Calculated properties

Measurements on MnSnO3 (perovskite, Pnma) find a bulk modulus of 196 GPa (powder, isothermal, high-pressure phase, extrapolated to zero pressure, K' assumed 4, diamond anvil cell XRD). At the rigid-ion Morse (force field) level, MnSnO3 (space group R3c) (remark: not the ground state) shows a bulk modulus K of 166 GPa. According to PET-MAD-S 1.6 (machine-learned potential), SnGe2Si5C4 (space group Pm) has a bulk modulus K of 120 GPa. At the EAM (force field) level, Ni3 Pd1 (space group P4/mmm, no. 123) shows a bulk modulus K of 156 GPa. At the PET-OMAD-S (machine-learned potential) level, Ag4 K1 Na1 S3 (space group Cm, no. 8) shows a bulk modulus K of 37 GPa.